Cs2Li3At5 in C2/m, +3.6% biaxial strain in the (100) plane by GGA-PBEsol -> strain energy E$_s$ 4.158 meV atom⁻¹, mean biaxial stress (tension positive) 0.442 GPa
NbRuCo2 in P4/mmm by PET-OMat-S (machine-learned potential) -> formation energy per atom -0.13 eV per atom
L12 NiPt$_3$ in Pm$\bar{3}$m, No. 221, [110]–[001] shear strain: +6.75% by GGA-PBEsol -> net magnetization 0.29 Bohr magnetons per atom
AuBa$_2$ in P$\bar{3}$m1, No. 164 by GGA-PBEsol -> ρ$_{0λ}$ averaged over transport directions 25.00 10⁻¹⁶ Ω m², ρ$_{0λ}$ within the basal plane 25.80 10⁻¹⁶ Ω m², product of resistivity and electron mean free path along the c direction 23.54 10⁻¹⁶ Ω m², polycrystalline Poisson's ratio ν (Hill average) 0.298, longitudinal sound velocity v$_l$ (polycrystalline) 1.969 km s⁻¹, S-wave velocity of the polycrystalline material 1.056 km s⁻¹